| Crystal | Symmetry | System | Theory | Remark | Result |
|---|---|---|---|---|---|
| Ti2N | P42/mnm | V on Ti's site, rich limits set by the pure elements or spontaneous vacancies, ignoring other compounds | r2SCAN meta-GGA | not checked against measurements | V impurity formation energy in the Ti-rich limit, referenced to bulk V 0.69 eV; V impurity formation energy in the N-rich limit, referenced to bulk V -1.51 eV |
| interstitial Co in amorphous HfAl2O5 | - | charge +3, Fermi level at mid-gap, mean over cells' lowest sites | r2SCAN meta-GGA | not checked against measurements; a learned potential made the glass | dissolution energy relative to bulk Co 2.11 eV; solution energy relative to an isolated Co atom -2.52 eV |
| Mo3Si | Pm-3n | interstitial Au | r2SCAN meta-GGA | not checked against measurements; it pushes an atom of Si off its site | dissolution energy of Au, referenced to bulk Au 7.49 eV |
| IrO2 | P4_2/mnm, no. 136 | Li interstitial (Li_i) | RPBE on r2SCAN geometries | not checked against measurements | dissolution energy of Li, referenced to bulk Li -1.13 eV |
| interstitial Pt in amorphous Si2N2O | - | charge +2, Fermi level at mid-gap, mean over cells' lowest sites | r2SCAN+rVV10 on r2SCAN geometries | not checked against measurements; a learned potential made the glass; the guest binds to a flaw of the glass in some cells | dissolution energy relative to bulk Pt 5.00 eV; solution energy relative to an isolated Pt atom -1.11 eV |
| an extra Ge atom in amorphous Si2N2O | - | charge +2, Fermi level at mid-gap, mean over cells' lowest sites | HSE06 on r2SCAN geometries | not checked against measurements; a learned potential made the glass; the guest binds to a flaw of the glass in some cells | solution energy relative to an isolated Ge atom -0.73 eV |
| OsAl | Pm-3m, no. 221 | P bound to the Os vacancy, P next to 7 Os and 4 Al, one Al atom moved from its own site to a site of Os, including the vacancy's formation, P taken from P2 gas, removed Os referred to the pure element | r2SCAN meta-GGA | not checked against measurements | solution energy without ZPE correction -0.59 eV; heat of solution with zero-point correction -0.56 eV |
| CoSi2 | Fm-3m | Fe on Si's site | PBEsol on r2SCAN geometries | not checked against measurements | heat of solution of iron (references: bulk Fe and bulk Si) 1.10 eV |
| TiC | Fm-3m, no. 225 | Sc replacing Ti (Sc_Ti), rich limits set by the pure elements or spontaneous vacancies, ignoring other compounds | optB86b-vdW on r2SCAN geometries | not checked against measurements | Sc impurity formation energy in the Ti-rich limit, referenced to bulk Sc 0.16 eV; Sc impurity formation energy in the C-rich limit, referenced to bulk Sc -0.70 eV |
| TiSi2O6 in the amorphous state | - | one Kr atom, at one cell's lowest site, centred 3.21 Å from the nearest atom of the undisturbed glass, closest contact Kr to O 3.25 Å | r2SCAN+rVV10 | not checked against measurements; a learned potential made the glass | incorporation energy E_inc (free-gas reference, negative means bound) -0.31 eV; zero-point energy correction to the solution energy 0.01 eV |
| one W interstitial in carbon-doped oxide (SiCOH) with a methyl-to-Si ratio of 1/3 | - | charge 0, mean over cells' lowest sites | r2SCAN+rVV10 on r2SCAN geometries | not checked against measurements; the glass is a bond-switching model | dissolution energy relative to bulk W 5.30 eV; solution energy relative to an isolated W atom -3.06 eV |
| CaMgSi2O6 in the amorphous state | - | one Ar atom, at one cell's lowest site, centred 2.59 Å from the nearest atom of the undisturbed glass, closest contact Ar to O 2.83 Å | PBE0-D3(BJ) on r2SCAN+rVV10 geometries | not checked against measurements; a learned potential made the glass | incorporation energy E_inc (free-gas reference, negative means bound) 0.34 eV |
| IrSi | Pnma, no. 62 | S bound to the Ir vacancy, S next to 4 Si and 1 Ir, including the vacancy's formation, S taken from S2 gas, removed Ir referred to the pure element | RPBE on rescaled r2SCAN geometries | not checked against measurements | solution energy without ZPE correction 1.89 eV; zero-point-corrected dissolution energy (zero-point term from r²SCAN) 1.93 eV |
| amorphous GeSe2 | - | one Kr atom, at one cell's lowest site, centred 3.34 Å from the nearest atom of the undisturbed glass, closest contact Kr to Se 3.67 Å | r2SCAN on r2SCAN+rVV10 geometries | not checked against measurements; a learned potential made the glass | incorporation energy E_inc (free-gas reference, negative means bound) 0.07 eV |
| Ni2Si | Pnma, no. 62 | B interstitial (B_i), most stable site, B next to 5 Ni and 3 Si, B taken from α-rhombohedral B | r2SCAN meta-GGA | not checked against measurements | solution energy without ZPE correction 2.15 eV |
| interstitial La in amorphous CaMgSi2O6 | - | charge +1, Fermi level at mid-gap, mean over cells' lowest sites | r2SCAN meta-GGA | not checked against measurements; a learned potential made the glass | dissolution energy relative to bulk La -2.72 eV; solution energy relative to an isolated La atom -6.65 eV |
| interstitial Ag in amorphous ZrB2 | - | relaxed from the largest voids, mean over sites | RPBE on r2SCAN geometries | not checked against measurements; a learned potential made the glass | dissolution energy relative to bulk Ag 1.27 eV |
| HfC | Fm-3m | Co on Hf's site | PBEsol on r2SCAN geometries | not checked against measurements | heat of solution of cobalt (references: bulk Co and bulk Hf) 5.56 eV |
| Ni3Si | Pm-3m, no. 221 | Rh replacing Ni (Rh_Ni), rich limits set by the pure elements or spontaneous vacancies, ignoring other compounds | optB86b-vdW on r2SCAN geometries | not checked against measurements | Rh impurity formation energy in the Ni-rich limit, referenced to bulk Rh 0.25 eV; Rh impurity formation energy in the Si-rich limit, referenced to bulk Rh -0.36 eV |
| interstitial Mo in amorphous Sc2O3 | - | charge +1, Fermi level at mid-gap, mean over cells' lowest sites | DD-PBE0 on r2SCAN geometries | not checked against measurements; a learned potential made the glass; charge or spin leaves the guest in some cells; an electronic state is unsure | solution energy relative to an isolated Mo atom -2.71 eV |
| NiSi2 | Fm-3m, no. 225 | Au replacing Ni (Au_Ni) | PBEsol on r2SCAN geometries | not checked against measurements | heat of solution of gold (references: bulk Au and bulk Ni) 2.58 eV |
| interstitial Ni in amorphous AlN | - | charge +2, Fermi level at mid-gap, mean over cells' lowest sites | r2SCAN+rVV10 on r2SCAN geometries | not checked against measurements; a learned potential made the glass | dissolution energy relative to bulk Ni 2.28 eV; solution energy relative to an isolated Ni atom -2.56 eV |
| an extra Ni atom in amorphous Ga2O3 | - | charge +2, Fermi level at mid-gap, mean over cells' lowest sites | HSE06 on r2SCAN geometries | not checked against measurements; a learned potential made the glass | solution energy relative to an isolated Ni atom -5.67 eV |
| interstitial B in amorphous Cu50Zr50 | - | relaxed from the largest voids, mean over sites | PBEsol on r2SCAN geometries | not checked against measurements; a learned potential made the glass | dissolution energy relative to bulk B -0.71 eV; solution energy at the transition state of the lowest-barrier hop (bulk B reference) 0.16 eV |
| TaN | P-62m, no. 189 | Ge replacing N (Ge_N) | optB86b-vdW on r2SCAN geometries | not checked against measurements; may not be converged with the cell's size | defect formation energy of dissolved Ge, chemical potentials set by bulk Ge and N2 7.15 eV |
| Co | P63/mmc | F trapped at a vacancy, ferromagnetic, F next to 9 Co, including the vacancy's formation, F taken from HF with release of H2 | r2SCAN on rescaled RPBE geometries | not checked against measurements; this functional tends to overestimate metals' moments | solution energy without ZPE correction 2.86 eV; dissolution energy with RPBE zero-point correction 2.77 eV |
| amorphous MgSiO3 | - | one H2O molecule, at one cell's lowest site, centred 2.4 Å from the nearest atom of the undisturbed glass, closest contact H to O 1.79 Å | rev-vdW-DF2 on r2SCAN+rVV10 geometries | not checked against measurements; a learned potential made the glass; for the intact gas, which may also react with the glass | incorporation energy E_inc (free-gas reference, negative means bound) -0.72 eV |
| TiN | Fm-3m, no. 225 | Sc replacing Ti (Sc_Ti), rich limits set by the pure elements or spontaneous vacancies, ignoring other compounds | r2SCAN meta-GGA | not checked against measurements | Sc impurity formation energy in the Ti-rich limit, referenced to bulk Sc -1.26 eV; Sc impurity formation energy in the N-rich limit, referenced to bulk Sc -3.48 eV |
| RuSi | Pm-3m, no. 221 | Os replacing Si (Os_Si), rich limits set by the pure elements or spontaneous vacancies, ignoring other compounds | optB86b-vdW on r2SCAN geometries | not checked against measurements; may not be converged with the cell's size | Os impurity formation energy in the Ru-rich limit, referenced to bulk Os 3.37 eV; Os impurity formation energy in the Si-rich limit, referenced to bulk Os 3.97 eV |
| interstitial Rh in amorphous As2Se3 | - | charge +3, Fermi level at mid-gap, mean over cells' lowest sites | r2SCAN meta-GGA | not checked against measurements; a learned potential made the glass; the guest binds to a flaw of the glass in some cells | dissolution energy relative to bulk Rh 1.02 eV; solution energy relative to an isolated Rh atom -4.39 eV |
| amorphous LaAlO3 | - | one Ar atom, at one cell's lowest site, centred 1.93 Å from the nearest atom of the undisturbed glass, closest contact Ar to O 2.83 Å | r2SCAN on r2SCAN+rVV10 geometries | not checked against measurements; a learned potential made the glass; bonds of the glass change | incorporation energy E_inc (free-gas reference, negative means bound) 1.12 eV |
| an extra Ta atom in amorphous SiO2 | - | charge +2, Fermi level at mid-gap, mean over cells' lowest sites | DD-PBE0 on r2SCAN geometries | not checked against measurements; a learned potential made the glass | solution energy relative to an isolated Ta atom -3.85 eV |